Simulation summary

DD-RSH-CAM run on ceria (CeO2) (space group Fm-3m), Cu on Ce's site (remark: this charge state isn't settled) finished: nearest-neighbour Cu–O distance, charge state -2 = 1.96 Å, distance of the Cu atom from the lattice site, charge -2 = 1.01 Å, nearest-neighbour Cu–O distance, charge state -3 = 2.21 Å, distance of the Cu atom from the lattice site, charge -3 = 0.69 Å
hybrid DFT (HSE06) run on ordered Hf₀.₅Zr₀.₅O₂ (space group Cmmm), Cu_Hf center (remark: this charge state isn't settled) finished: nearest-neighbour Cu–O distance, charge state +2 = 1.86 Å, distance of the Cu atom from the lattice site, charge +2 = 0.36 Å, nearest-neighbour Cu–O distance, charge state -1 = 2.04 Å, distance of the Cu atom from the lattice site, charge -1 = 0.00 Å, nearest-neighbour Cu–O distance, charge state -2 = 2.06 Å, distance of the Cu atom from the lattice site, charge -2 = 0.01 Å